First-principles data

At the r2SCAN meta-GGA level, Rh substituting for Pb in beta-PbO2 (space group P42/mnm) (1 in 8) shows a length of lattice vector a of 4.917 Å, a c lattice constant of 3.382 Å, a mean dopant–neighbour distance over the 6 closest atoms of 2.002 Å and a change in cell volume per atom of -3.379 %.

At the r2SCAN meta-GGA level, Ru₂In₃Pb (space group Fmmm) shows a mean density of states in a window of roughly ±0.4 eV centred on E_F of 0.527 states/eV per atom.

According to r2SCAN meta-GGA, the neutral V_Zn defect (8-fold site) in Hf₅Zn₃ (space group P4/mmm) (32-atom supercell, Hf-rich conditions) has a defect formation energy of 1.14 eV.

As measured, undoped BN (zinc blende, F-43m) has a band gap of 6.1 eV (indirect). At the HSE06 hybrid DFT level, the Cd_B defect in boron nitride (BN) (space group F4̄3m) (1-in-27 replacement) shows a theoretical largest energy gap near the Fermi level of 4.238 eV, a theoretical E_LUMO − E_HOMO of 0.000 eV, a total magnetization of the cell of 1 Bohr magnetons and a maximum spin magnetic moment on a single atom of 0.135 Bohr magnetons.

According to DFT (PBEsol), the neutral V_F defect (2-fold site) in CsPb₂F₅ (space group I4/mmm) (supercell of 32 atoms) (remark: doubtful: the result may have an error that comes from the set-up or the analysis) has a maximum spin magnetic moment on a single atom of 0.077 Bohr magnetons.

At the HISS level, Lu₆PS₄ (space group Cmcm) shows a cell volume per atom of 20.4 Å3/atom.

According to SevenNet-0 (machine-learned potential), AlSn₄(001) (space group Ccce) (13.2-Å-thick slab) has a surface energy γ of 0.26 J/m2.

According to N12-SX, the (100) surface of NaBeP (space group P4/nmm) (9.4 Å film) has a theoretical VBM–CBM gap of 1.93 eV.

According to DFT (PBEsol), Ba₂Ca₇ (space group P3̄1m) has a mean density of states in a window of roughly ±0.2 eV centred on E_F of 1.312 states/eV per atom.

At the r2SCAN meta-GGA level, a neutral P-on-Ga antisite (site 1 of 5) in Ga5AlN2P4 (space group Cm) (36-atom cell, from the pure elements) (remark: doubtful: the cell's symmetry or starting geometry may have kept it from a lower structure) shows a defect formation energy of 2.91 eV.

At the r²SCAN+rVV10 level, the neutral W_Mn defect in VWMoMn (space group F4̄3m) (supercell of 32 atoms) (remark: doubtful: the moment doesn't fit the electron count, so bands are partly filled on this k-mesh) shows a total magnetization of the cell of 3.349 Bohr magnetons and a maximum spin magnetic moment on a single atom of 1.868 Bohr magnetons.

At the DFT (PBEsol) level, FeCoB (space group Ima2) shows a formation energy per atom of -0.35 eV per atom.

According to r²SCAN+rVV10, the (100) surface of InGa3N4 (space group I-42m) (4.6 Å film) has an E_vac − E_VBM of 4.87 eV.

According to DFT-LDA, Ni₂Sn₃ (space group R3̄c) (remark: doubtful: the cell is unstable against strain in DFT) has an elastic constant C44 of 57.06 GPa and a ν_H of 0.426.

According to r2SCAN meta-GGA, Cs2K4IBr5 (space group Cmmm) has a cell volume per atom of 43.3 Å3/atom.

According to r²SCAN+SOC, Sc₃GeTe₂(001) (space group Fddd) (12.0-Å-thick slab) has a mean density of states in a window of roughly ±0.2 eV centred on E_F of 0.604 states/eV per atom.

According to r²SCAN-L, TiPd₄(110) (space group I4/m) (8.7-Å-thick slab) has a mean density of states in a window of roughly ±0.2 eV centred on E_F of 0.750 states/eV per atom.

At the r²SCAN-L level, CuAg3P4Se4 (space group Pm) (remark: doubtful: it includes the strain energy of another functional's geometry) shows a formation energy per atom of -0.07 eV per atom.

According to optB88-vdW, the neutral V_Pd defect (next to 4 Nb and 8 Pd) in CaNbPd₆ (space group P4/mmm) (supercell of 32 atoms) (remark: doubtful) has a mean density of states in a window of roughly ±0.4 eV centred on E_F of 0.378 states/eV per atom.

According to r2SCAN meta-GGA, SrMg₅Te₂Se₄ (space group C2) has an effective mass of electrons of 0.36 m₀.

At the r2SCAN meta-GGA level, Mg₄Pt₄Zn₃In (space group P4̄3m) shows a theoretical VBM–CBM gap of 0.00 eV.

According to r2SCAN meta-GGA, the neutral V_Ga defect in Mg₂GaBiO₆ (space group R3) (supercell of 40 atoms) has a total magnetization of the cell of 3 Bohr magnetons and a maximum spin magnetic moment on a single atom of 0.629 Bohr magnetons.

According to PET-OMAD-S+D3(BJ) (machine-learned potential), BeZnTe2 (space group I-42d) has a bulk modulus B of 59 GPa.

At the r2SCAN meta-GGA level, the neutral Mnᵢ defect in Rb₂MgMnF₆ (space group P4/mmm) (supercell of 30 atoms) (remark: not the ground state) shows a total magnetization of the cell of 18 Bohr magnetons and a maximum spin magnetic moment on a single atom of 4.414 Bohr magnetons.

According to AM05, the neutral V_Se defect (6-fold site) in CaY₆Se₈ (space group Fm3̄m) (supercell of 60 atoms) (remark: doubtful) has a mean density of states in a window of roughly ±0.4 eV centred on E_F of 0.367 states/eV per atom.

At the MS1 level, Zr₂Rh₂Au (space group P4/mbm) shows a mean density of states in a window of roughly ±0.4 eV centred on E_F of 0.649 states/eV per atom.

At the DFT-LDA level, rocksalt stannous telluride (space group Fm3̄m) shows a theoretical E_LUMO − E_HOMO of 0.032 eV.

At the r2SCAN meta-GGA level, NbWMo₂ (space group P4/mmm) shows a mean density of states in a window of roughly ±0.4 eV centred on E_F of 0.471 states/eV per atom.

According to rVV10, a sheet of Ga2S2Te (space group R-3m) (1 layer) has a cleaving energy of 0.39 J/m2.

According to PET-OMat-S (machine-learned potential), the neutral V_S defect (site 1 of 2) in CaLa₅S₈ (space group I4̄) (28-atom cell, μ_i = μ_i(pure element)) has a defect formation energy of 3.89 eV.

According to MS-PBEl, the neutral Mg_Zn defect in SrMg₈Zn₄ (space group C2/m) (supercell of 26 atoms) (remark: doubtful) has a mean density of states in a window of roughly ±0.4 eV centred on E_F of 0.378 states/eV per atom.

According to DFT (PBEsol), SmSF (space group P4/nmm) has a mean density of states in a window of roughly ±0.2 eV centred on E_F of 2.965 states/eV per atom, a spin polarization near E_F of 99.05 % and a maximum spin magnetic moment on a single atom of 5.133 Bohr magnetons.